Calculated properties

YSc2AlInN5 in #12
functional: r2SCAN
mean nearest-neighbour (NN) distance of indium for a coordination number of 6: 2.309 angstrom
mean nearest-neighbour (NN) distance of aluminum for a coordination number of 6: 2.171 angstrom